Crystal  Space group  Functional  Result
Zn5S3Te2  I-4m2  PBEsol+D3(BJ)  bulk modulus B 67 GPa
ZnSnO2  P4mm  optB88-vdW  hole effective mass (harmonic mean over directions) 1.148 m₀
ordered GeSe0.8Te0.2  C2/m  DFT (r2SCAN)  lattice parameter a 13.34 Å; b-axis lattice constant 4.027 Å; c lattice constant 9.881 Å; theoretical density 5.795 g/cc; ⟨dNN⟩ 2.755 Å; lattice angle β of the conventional cell 119.4 degrees
NbTaWC3  P3m1  DFT-PBE  calculated band gap 0.0 eV